SevenNet-0 (machine-learned potential) run on Cu2CdZrS2Se2 (Fmm2) finished: incompressibility = 55 GPa